First-principles data

formula; space group; theory; me* [mₑ]
Tl2TeCl4I2; I4/m, no. 87; r2SCAN; 0.79